According to DFT (PBEsol), In₄SiGeS₂Te₄ (Amm2) (remark: doubtful: the cell and its end members may not have kept one structure) has a formation energy referenced to the I4mm phases of In₂GeSTe₂ and In₂SiSTe₂ of 1.626 meV/atom.